{"formula": "CH3CH2OH* on Rh(111)", "xc": "rev-vdW-DF2", "remark": "this method missed its lab check", "adsorption energy (negative if bound) [eV]": -0.75, "formation energy (against CH4(g), H2O(g) and H2(g)) [eV]": 0.91}
{"formula": "SiHCl3 adsorbed on fluorinated α-Al2O3(0001), with 15.3 bridging F per nm²", "case": "coverage 0.73 per nm², intact", "xc": "ωB97M-V//r2SCAN+rVV10", "remark": "not checked against measurements", "adsorption energy (negative if bound) [eV]": -0.35}
{"formula": "O-precovered Mo(110) (10.7 O per nm²) with adsorbed MoOF2", "case": "1.12 nm² cell", "xc": "r2SCAN+rVV10//rev-vdW-DF2", "remark": "the same calculation in rev-vdW-DF2 missed its lab check on clean surfaces; the layer rearranges into a higher form than its reference, and a lower one may exist; an adsorbed state may be short-lived; the layer has a lower arrangement that the search missed", "adsorption energy (negative if bound) [eV]": -3.19, "change in adsorption energy from the clean surface (positive if weaker) [eV]": 1.44}
{"formula": "acetic acid adsorbed on Ru(0001), with a full layer of H in fcc hollows", "case": "coverage 0.99 per nm², intact", "xc": "RPA@PBEsol//r2SCAN+rVV10", "remark": "not checked against measurements", "adsorption energy (negative if bound) [eV]": -0.25}